the bond scission of adsorbed CH$_3$C(CH)OH that gives CH$_3$C(CH)O* and H* on ruthenium (10$\bar{1}$5) was studied in harmonic transition-state theory on r²SCAN+rVV10//rev-vdW-DF2 (remark: the same calculation in rev-vdW-DF2 missed its lab check on barriers), where its log10 of the forward rate constant in s⁻¹ (200 °C) equals 9.4, its log10 of the forward rate constant in s⁻¹ (300 °C) equals 10.1, its log10 of the forward rate constant in s⁻¹ (400 °C) equals 10.6 and its log10 of the backward rate constant in s⁻¹ (300 °C, per site at unit coverages) equals 2.0. Within HISS, Hg on Hf's site in monoclinic HfO2 (space group P21/c) (net spin 1 μB at charge -3 and 0 μB at charge -4, in a metastable form at charge -3) (remark: one charge is never the lowest (negative U); it has rearranged away from the named sites) is found to have a mass-weighted displacement ΔQ between the charge states (-3/-4) of 6.73 amu^½ Å and a largest displacement of an atom between the charge states (-3/-4) of 0.40 Å. the ScCl$_2$ + HCl abstraction channel of the gas-phase H + ScCl$_3$ reaction was studied in transition-state theory with Eckart tunneling on r²SCAN-D4//ωB97X-D3(BJ) (remark: not checked against measurements; in ωB97M-V at 300 °C it's limited by the products' separation, so only an upper bound; overstated, as the saddle lies below the reactants), where its log10 of the rate constant in cm³ molecule⁻¹ s⁻¹ (100 °C, high-pressure limit) equals -19.6, its log10 of the rate constant in cm³ molecule⁻¹ s⁻¹ (200 °C, high-pressure limit) equals -17.1, its log10 of the rate constant in cm³ molecule⁻¹ s⁻¹ (300 °C, high-pressure limit) equals -15.4 and its log10 of the rate constant in cm³ molecule⁻¹ s⁻¹ (400 °C, high-pressure limit) equals -14.3. A nearest-neighbor B$_{\mathrm{Si}}$–C$_{\mathrm{O}}$ pair in alpha-quartz silica (space group P3$_2$21) (charge -1, spin 1, about C1 symmetry, nucleus: Si with 3 O at 1.63 to 1.64 Å and 1 C at 1.78 Å, 1.78 Å from the atom with the most spin) was studied in DD-PBE0 on HSE06 geometries, where its net spin on the atom (in its Voronoi cell) equals 0.084 electrons. Within CCSD(T)//ωB97X-D3(BJ), the gas-phase dissociative ionization e⁻ + AsCl2(NHMe) → AsCl2 + NHMe⁺ (rearranged) + 2 e⁻ (remark: not checked against measurements) is found to have a thermochemical threshold energy at 0 K of 8.79 eV. Within transition-state theory on RPBE//r²SCAN+rVV10, the reaction N2H4(g) → NH2* + NH2* (dissociative adsorption; NH2 goes to the Ga rest atom and NH2 to the Ga adatom) at an adatom and the nearest rest atom (bare Ga and bare Ga) on bare GaN(0001)-2×2 surface with Ga adatoms (1.05 nm² surface cell) (remark: r2SCAN+rVV10 missed its lab check on barriers) is found to have a log10 of the rate of crossing the barrier in s⁻¹ (from the gas at 1 Torr, per free site, 700 °C) of 1.0, a log10 of the rate of crossing the barrier in s⁻¹ (from the gas at 1 Torr, per free site, 900 °C) of 1.2, a log10 of the rate of crossing the barrier in s⁻¹ (from the gas at 1 Torr, per free site, 1100 °C) of 1.4, a log10 of the rate constant of crossing the barrier in s⁻¹ (from the adsorbed state, 700 °C) of 8.3, a log10 of the rate constant of crossing the barrier in s⁻¹ (from the adsorbed state, 900 °C) of 9.2 and a log10 of the rate constant of crossing the barrier in s⁻¹ (from the adsorbed state, 1100 °C) of 9.9. Within DD-PBE0 + transition-state theory with r²SCAN prefactors, oxygen vacancy in amorphous InGaZnO$_4$ (cooling rate 3 K/ps) (168-atom supercell, sample 3) (remark: a learned potential made the glass; not checked against measurements) is found to have a log10 of the defect's diffusivity in cm²/s (charge +2, at 100 °C) of -19.5, a log10 of the defect's diffusivity in cm²/s (charge +2, at 200 °C) of -15.5, a log10 of the defect's diffusivity in cm²/s (charge +2, at 300 °C) of -13.0 and a log10 of the defect's diffusivity in cm²/s (charge +2, at 400 °C) of -11.3. A surface Cu atom (bonded to 9 Cu, and to N and 2 Si of the adsorbate; level with the adsorbate-free surface's top heavy atom) beside intact adsorbed trisilylamine on clean Cu(111) (surface coverage 1.14 nm⁻²) was studied in r²SCAN on r²SCAN+rVV10 geometries, where its Bader charge of Cu (ground state) equals 0.08 e and its Bader charge of Cu (with the core hole, counting its charge) equals 0.58 e. Within LDA + Kubo-Greenwood on PBEsol geometries, randomly placed interstitial C atoms in WSi$_2$ (tungsten disilicide) (space group I4/mmm) (defect-to-lattice-site ratio 5.8:100, frozen ions, orientationally averaged) (remark: not checked against measurements; the true value may be far higher, owing to localization; the host has few or slow carriers, so it may be off severalfold; the interstitials may not be on their most stable site; another site could change it twofold or more) is found to have a residual resistivity of 263 μΩ cm and a residual resistivity per defect concentration of 45 μΩ cm per % of sites. A Ga atom (bonded to 4 O; 3.84 Å from the defect) at an O vacancy holding two H (charge +2; as one H on metal and a hydroxyl; the missing O was bonded to 1 In, 1 Ga and 1 Zn; nearest metals Ga at 1.8 Å, Zn at 2.1 Å, In at 2.1 Å, Ga at 3.0 Å and Zn at 3.6 Å) in amorphous In-Ga-Zn oxide (In:Ga:Zn = 2:1:1) was studied in LAK on r²SCAN geometries (remark: such values missed their lab check; a learned potential made the glass; includes a lasting rearrangement of the glass; the sign means little, as η is near 1), where its quadrupole coupling C_Q of ⁷¹Ga equals -9.2 MHz. Within r2SCAN, an In atom (bonded to 5 O; 2.93 Å from the defect) at interstitial H (charge -1; as H on metal; nearest metals In at 1.8 Å, Zn at 1.8 Å, Ga at 2.8 Å, In at 2.9 Å and Zn at 3.0 Å) in amorphous In-Ga-Zn-O (In:Ga:Zn = 4:2:3) (remark: such values missed their lab check, which had only other elements; a learned potential made the glass; usually not the lowest form at this charge) is found to have a quadrupole coupling C_Q of ¹¹⁵In of -306 MHz and a field-gradient asymmetry η of 0.87. The reaction GaMe3 → C3H8Ga* + H* (by C-H scission; GaMe3 = trimethylgallium) at a full inhibitor layer of (dimethylamino)trimethylsilane (bound by SiMe3(NMe2) → SiC5H14N* + ½ H2; 2.0 per nm²) on clean Mo(110) (1.54 nm² supercell) was studied in optB88-vdW//r²SCAN+rVV10 (remark: not checked against measurements; other bonds change too; the inhibitors move aside, over an unknown barrier; the top may be a constrained point on the way into the layer), where its transition-state energy (relative to the separated reactants) equals 0.33 eV and its shift of the transition-state energy by the inhibitor (inhibited less uninhibited surface, each at its best site) equals 1.41 eV.